RPBE on rescaled r2SCAN geometries run on Re in P63/mmc, free-standing 1.12 nm thick (0001) film, 5 atomic layers, 300 K, current along [11-20] (remark: not checked against measurements) finished: ballistic conductance per width = 18.4 G₀/nm, ballistic conductance per cross-sectional area = 1.27 ×10¹⁵ S/m², ratio to the bulk's ballistic conductance per area = 1.15, ratio to the bulk's conductivity (at the same constant relaxation time) = 1.29